DFT results

Calculations on the reaction SiH4(g) + Cl* → H* + SiH3Cl(g) (exchange with a surface group; the two bonds swap partners) at a surface Si atom on strained Si(001)-2x1:Cl (−1.5% in-plane, negative for compression) (periodic surface cell, 2.29 nm²) with transition-state theory on rev-vdW-DF2//r2SCAN+rVV10 (remark: not checked against measurements) yield a log10(rate/s⁻¹) per free site from the gas at 1 Torr, 400 °C of -8.2, a log10(rate/s⁻¹) per free site from the gas at 1 Torr, 600 °C of -5.6, a log10(rate/s⁻¹) per free site from the gas at 1 Torr, 800 °C of -3.9 and a log10(rate/s⁻¹) per free site from the gas at 1 Torr, 1000 °C of -2.8.
With transition-state theory on r2SCAN+rVV10, we obtain for the reaction O-SiH(NMe2)2* + NH2 → O-SiH(NMe2)(NMeCH2)* + NH3 (hydrogen abstraction by a radical; following O-H* + SiH(NMe2)3 → O-SiH(NMe2)2* + HNMe2; the grafted Si is bonded to one O of the surface) on α-cristobalite SiO2(101) with 4.9 single silanols per nm² (1.63 nm² cell) (remark: not checked against measurements; depends by tenths of an eV on whether the radical is hydrogen-bonded; depends on whether the radical takes a hydrogen bond) a log10(r/s⁻¹) per free site from the gas at 1 Torr and 100 °C of 4.3, a log10(r/s⁻¹) per free site from the gas at 1 Torr and 200 °C of 4.0, a log10(r/s⁻¹) per free site from the gas at 1 Torr and 300 °C of 3.9, a log10(r/s⁻¹) per free site from the gas at 1 Torr and 400 °C of 3.8, a common logarithm of the rate coefficient in s⁻¹ for reaction from the adsorbed state at T = 100 °C of 11.5 and a common logarithm of the rate coefficient in s⁻¹ for reaction from the adsorbed state at T = 200 °C of 11.7.